Simulation summary

[DFT (PBEsol)] cubic BaSnO3 (Pm-3m), chromium on the tin site (Cr_Sn), 1 out of 8: total spin moment ms of the cell = 2 μ_B, maximum site-projected spin moment = 1.762 μ_B